{"formula": "Sr₂Pt₃Ga₄Sn", "sg": "P4̄m2", "xc": "r2SCAN", "B0 [GPa]": 92}
{"formula": "BaSrMnTe₃", "sg": "Pnma", "xc": "r2SCAN+rVV10", "volume [Å³ per atom]": 34.7}
{"formula": "Hg₂Cd₂ZnSe₅", "sg": "I4̄m2", "xc": "r2SCAN+rVV10", "number of electrons in occupied 4p states per Se atom": 5.1, "normalized first moment of the occupied Se 4p projected density of states about the VBM [eV]": -2.43}
{"formula": "SrLa₂GeN", "sg": "P4/mmm", "xc": "r2SCAN+rVV10", "number of electrons in occupied 5d states per La atom": 1.9, "barycentre of the filled part of the La 5d band referenced to the Fermi energy [eV]": -2.22, "number of electrons in occupied 4f states per La atom": 0.2, "barycentre of the filled part of the La 4f band referenced to the Fermi energy [eV]": -2.22, "number of electrons in occupied 4s states per Ge atom": 1.5, "barycentre of the filled part of the Ge 4s band referenced to the Fermi energy [eV]": -7.99}
{"formula": "Ta₄Mo₅", "sg": "I4/mmm", "xc": "r2SCAN", "average Ta Bader charge [e]": 0.33, "average Mo Bader charge [e]": -0.26}
{"formula": "Li3Fe2GaO6", "sg": "P-3m1", "xc": "r2SCAN+U", "number of electrons in occupied 2p states per O atom": 5.2, "normalized first moment of the occupied O 2p projected density of states about the VBM [eV]": -2.82}
{"formula": "Zr₃Co₂AuAl₃", "sg": "P6̄2m", "xc": "r2SCAN", "calculated band gap [eV]": 0.00}
{"formula": "Pd₃Pt₃Al₂", "sg": "Pmmm", "xc": "r2SCAN", "DOS at EF with SOC [per eV per atom]": 0.74}
{"formula": "Zr₂SnN", "sg": "P6₃/mmc", "xc": "r2SCAN", "EFG Vzz (N) [×10²¹ V/m²]": -0.04}
{"formula": "Pt₃Au₅", "sg": "P2/m", "xc": "r2SCAN", "dNN(Au–Au) [Å]": 2.80, "nearest-neighbour Pt–Au distance [Å]": 2.80}
{"formula": "Hg₅O₄Br₂", "sg": "Ibam", "xc": "HSE06", "calculated Eg^dir [eV]": 1.16, "bandgap calculated with spin–orbit coupling (SOC) [eV]": 1.08, "calculated spin-orbit-corrected direct band-gap energy [eV]": 1.13}
{"formula": "HfRhPdIn", "sg": "F4̄3m", "xc": "r2SCAN", "bandgap calculated with spin–orbit coupling (SOC) [eV]": 0.00}